DFT results

TiNbRu2Co2 (Imm2) by RPA@r2SCAN → enthalpy of formation -0.14 eV per atom
B2 CoGa (Pm-3m), +2.4% uniaxial strain along [001] by DFT-LDA → D(E) averaged from about 0.2 eV below to about 0.2 eV above EF 0.581 states/eV per atom, mean magnitude of the group velocity on the Fermi surface 3.019 10⁵ m/s, strain-induced change in total energy 0.442 meV per atom, stress along the uniaxial loading direction (positive for tension) 0.777 GPa
BPZr2 (Cmcm, #63) by r2SCAN meta-GGA → Debye temperature ΘD from the average sound velocity 448.9 K
Cu2HgSiSeTe3 (Cm) by rev-vdW-DF2 → D(E) averaged from about 0.2 eV below to about 0.2 eV above EF 0.033 states/eV per atom
B2CaLaNi6Pt2 (P6/mmm, #191), (0001) in-plane biaxial strain of -1% by DFT (PBEsol) → atomic volume 13.1 Å3/atom
F5FeRb2 (P4/mmm, #123), under uniaxial strain of -1.5% in the [001] direction by HSE06 hybrid DFT → mean transverse strain ε_trans 0.445 %
Ce2ClNO (P3m1, #156) by DFT (PBEsol) → elastic constant C13 37.81 GPa, elastic constant C33 88.83 GPa, elastic constant C44 43.61 GPa, largest atomic spin magnetic moment 0.787 μB, ν_VRH 0.270, polycrystalline longitudinal sound velocity 4.556 km/s
Hf4WS4Se6 (P3m1) by PET-OMAD-S (machine-learned potential) (remark: doubtful: it includes the strain energy of another functional's geometry) → enthalpy of formation -1.20 eV per atom